{"compound": "Ge2 La1 Pd1 Si1", "system": "film, in (100) orientation,, ~11 Å thick, indexed on the ordered crystal's axes, outermost La replaced by Pr", "method": "PBEsol+DMFT", "largest paramagnetic-state d-shell local moment at long times [Bohr magnetons]": 0.021, "maximum instantaneous local moment of a d shell [Bohr magnetons]": 0.780, "QP mass enhancement": 1.003}
{"compound": "Ca4 Fe1 O5 (100) surface", "space_group": "I4/m", "system": "d_slab = 7.3 Å", "method": "PBEsol+DMFT", "largest paramagnetic-state d-shell local moment at long times [Bohr magnetons]": 3.863, "maximum instantaneous local moment of a d shell [Bohr magnetons]": 3.882}
{"compound": "Fe8 Mg1 Ta3", "space_group": "P3m1", "system": "neutral tantalum vacancy (next to 12 Fe, 3 Mg and 1 Ta), 36-atom simulation cell", "method": "PBEsol+DMFT", "largest paramagnetic-state d-shell local moment at long times [Bohr magnetons]": 1.054, "maximum instantaneous local moment of a d shell [Bohr magnetons]": 2.072}
{"compound": "Co2AuSn4", "space_group": "R-3m", "system": "(0001) surface, 9.0 Å film", "method": "PBEsol+DMFT", "largest paramagnetic-state d-shell local moment at long times [Bohr magnetons]": 0.154, "maximum instantaneous local moment of a d shell [Bohr magnetons]": 1.391, "QP mass enhancement": 1.270}
{"compound": "TaMoSi", "system": "(010) film, about 12 Å thick ({100} on the underlying tetragonal axes), with Nb for the outermost Ta", "method": "PBEsol+DMFT", "largest paramagnetic-state d-shell local moment at long times [Bohr magnetons]": 0.296, "maximum instantaneous local moment of a d shell [Bohr magnetons]": 1.834, "QP mass enhancement": 1.113}
{"compound": "NbMo2Se6", "system": "neutral Nb-on-Mo antisite (site 2 of 2) in a sheet, 27-atom cell", "method": "PBEsol+DMFT", "largest paramagnetic-state d-shell local moment at long times [Bohr magnetons]": 0.270, "maximum instantaneous local moment of a d shell [Bohr magnetons]": 1.777}
{"compound": "F4 Mg1 Mn1", "space_group": "C2/c", "method": "PBEsol+DMFT", "largest paramagnetic-state d-shell local moment at long times [Bohr magnetons]": 4.927, "maximum instantaneous local moment of a d shell [Bohr magnetons]": 4.934}
{"compound": "Pd1 Si1 Zr1 (10-10) surface", "space_group": "P-62m", "system": "d_slab = 5.7 Å", "method": "PBEsol+DMFT", "largest paramagnetic-state d-shell local moment at long times [Bohr magnetons]": 0.027, "maximum instantaneous local moment of a d shell [Bohr magnetons]": 0.810, "QP mass enhancement": 1.008}
{"compound": "C7 Ta3 Ti2 V2", "space_group": "R-3m", "system": "fluorine atom occupying a carbon lattice site (next to 6 Ta), 14.3% F substitution", "method": "PBEsol+DMFT", "largest paramagnetic-state d-shell local moment at long times [Bohr magnetons]": 0.139, "maximum instantaneous local moment of a d shell [Bohr magnetons]": 1.750}
{"compound": "Ga1 Mn2 Zn5", "space_group": "Pbam", "method": "PBEsol+DMFT", "largest paramagnetic-state d-shell local moment at long times [Bohr magnetons]": 2.239, "maximum instantaneous local moment of a d shell [Bohr magnetons]": 2.723}
{"compound": "Co5Pd3", "space_group": "R3m", "method": "PBEsol+DMFT", "largest paramagnetic-state d-shell local moment at long times [Bohr magnetons]": 1.755, "maximum instantaneous local moment of a d shell [Bohr magnetons]": 1.942}
{"compound": "Fe1 Ga3 Sr2", "space_group": "P63/mmc", "method": "PBEsol+DMFT", "remark": "not the ground state", "largest paramagnetic-state d-shell local moment at long times [Bohr magnetons]": 1.589, "maximum instantaneous local moment of a d shell [Bohr magnetons]": 2.213}
{"compound": "Cu1 Ti1 Zr1", "system": "film, in (110) orientation,, ~9 Å thick, outermost Cu replaced by Ag", "method": "PBEsol+DMFT", "largest paramagnetic-state d-shell local moment at long times [Bohr magnetons]": 0.571, "maximum instantaneous local moment of a d shell [Bohr magnetons]": 1.760, "QP mass enhancement": 1.215}
{"compound": "Co2CuSn4", "space_group": "R-3m", "system": "(10-11) surface, 10.5 Å film", "method": "PBEsol+DMFT", "largest paramagnetic-state d-shell local moment at long times [Bohr magnetons]": 0.357, "maximum instantaneous local moment of a d shell [Bohr magnetons]": 1.409, "QP mass enhancement": 1.359}
{"compound": "Mo2 O10 Ru1 V1", "space_group": "P4", "method": "PBEsol+DMFT", "largest paramagnetic-state d-shell local moment at long times [Bohr magnetons]": 0.941, "maximum instantaneous local moment of a d shell [Bohr magnetons]": 1.611}
{"compound": "Mo6 Nb2 Ti1", "space_group": "P-1", "method": "PBEsol+DMFT", "largest paramagnetic-state d-shell local moment at long times [Bohr magnetons]": 0.142, "maximum instantaneous local moment of a d shell [Bohr magnetons]": 1.758, "QP mass enhancement": 1.111}
{"compound": "Ca3 O1 Si1", "space_group": "Imma", "system": "titanium atom occupying a calcium lattice site (11-fold site), 8.33% Ti substitution", "method": "PBEsol+DMFT", "largest paramagnetic-state d-shell local moment at long times [Bohr magnetons]": 1.833, "maximum instantaneous local moment of a d shell [Bohr magnetons]": 2.160}
{"compound": "Nb1 Se1 Sn1 Te3", "space_group": "Pm", "method": "PBEsol+DMFT", "largest paramagnetic-state d-shell local moment at long times [Bohr magnetons]": 0.153, "maximum instantaneous local moment of a d shell [Bohr magnetons]": 1.730, "QP mass enhancement": 1.090}
{"compound": "F1 O1 V1", "space_group": "P41212", "method": "PBEsol+DMFT", "largest paramagnetic-state d-shell local moment at long times [Bohr magnetons]": 1.975, "maximum instantaneous local moment of a d shell [Bohr magnetons]": 2.151}
{"compound": "Al1 Nb2 Ta1 (110) surface", "space_group": "P4/mmm", "system": "d_slab = 11.9 Å", "method": "PBEsol+DMFT", "largest paramagnetic-state d-shell local moment at long times [Bohr magnetons]": 0.170, "maximum instantaneous local moment of a d shell [Bohr magnetons]": 1.787, "QP mass enhancement": 1.082}
{"compound": "rock-salt MgSe", "system": "molybdenum atom occupying a magnesium lattice site, substituted fraction x = 1/27", "method": "PBEsol+DMFT", "largest paramagnetic-state d-shell local moment at long times [Bohr magnetons]": 2.001, "maximum instantaneous local moment of a d shell [Bohr magnetons]": 2.256}
{"compound": "TiCo2P2", "space_group": "I4/mmm", "method": "PBEsol+DMFT", "largest paramagnetic-state d-shell local moment at long times [Bohr magnetons]": 0.245, "maximum instantaneous local moment of a d shell [Bohr magnetons]": 1.640, "QP mass enhancement": 1.409}
{"compound": "Cr2 Mg1 O4", "space_group": "Cmcm", "system": "neutral oxygen vacancy (next to 3 Cr and 2 Mg), 42-atom simulation cell", "method": "PBEsol+DMFT", "remark": "not the ground state", "largest paramagnetic-state d-shell local moment at long times [Bohr magnetons]": 3.585, "maximum instantaneous local moment of a d shell [Bohr magnetons]": 3.702}
{"compound": "Co2Ni2InSb", "space_group": "P-6m2", "system": "(11-20) surface, 4.2 Å film", "method": "PBEsol+DMFT", "remark": "not the ground state", "largest paramagnetic-state d-shell local moment at long times [Bohr magnetons]": 0.941, "maximum instantaneous local moment of a d shell [Bohr magnetons]": 1.608, "QP mass enhancement": 2.594}
{"compound": "Ti2GaC MAX phase", "system": "tungsten atom occupying a gallium lattice site, substituted fraction x = 1/8", "method": "PBEsol+DMFT", "largest paramagnetic-state d-shell local moment at long times [Bohr magnetons]": 0.109, "maximum instantaneous local moment of a d shell [Bohr magnetons]": 1.557}
{"compound": "Fe1 Ge1 Ni2 O6", "space_group": "R3", "system": "neutral iron vacancy, 40-atom simulation cell", "method": "PBEsol+DMFT", "largest paramagnetic-state d-shell local moment at long times [Bohr magnetons]": 4.690, "maximum instantaneous local moment of a d shell [Bohr magnetons]": 4.722}
{"compound": "MnPt3", "space_group": "P63/mmc", "system": "(0001) surface, 4.5 Å film", "method": "PBEsol+DMFT", "largest paramagnetic-state d-shell local moment at long times [Bohr magnetons]": 4.160, "maximum instantaneous local moment of a d shell [Bohr magnetons]": 4.235}
{"compound": "C1 Cr1 Ti1", "space_group": "P-62m", "method": "PBEsol+DMFT", "largest paramagnetic-state d-shell local moment at long times [Bohr magnetons]": 0.687, "maximum instantaneous local moment of a d shell [Bohr magnetons]": 2.024}
{"compound": "Mg4Ta3MnN8", "space_group": "R-3m", "system": "C substituting for N (next to 3 Mg and 3 Ta), 1 in 16", "method": "PBEsol+DMFT", "largest paramagnetic-state d-shell local moment at long times [Bohr magnetons]": 4.578, "maximum instantaneous local moment of a d shell [Bohr magnetons]": 4.626}
{"compound": "In4 Mg1 Mn1 Se8", "space_group": "R3m", "system": "bismuth atom occupying a selenium lattice site (next to 3 In and 1 Mg), substituted fraction x = 1/16", "method": "PBEsol+DMFT", "remark": "not the ground state", "largest paramagnetic-state d-shell local moment at long times [Bohr magnetons]": 4.496, "maximum instantaneous local moment of a d shell [Bohr magnetons]": 4.538}
{"compound": "La1 Mn2 O7 Sr2", "space_group": "I4mm", "method": "PBEsol+DMFT", "largest paramagnetic-state d-shell local moment at long times [Bohr magnetons]": 3.502, "maximum instantaneous local moment of a d shell [Bohr magnetons]": 3.675}
{"compound": "Cu2 In1 O4", "space_group": "I41/a", "system": "neutral copper vacancy, 28-atom simulation cell", "method": "PBEsol+DMFT", "largest paramagnetic-state d-shell local moment at long times [Bohr magnetons]": 0.417, "maximum instantaneous local moment of a d shell [Bohr magnetons]": 0.855}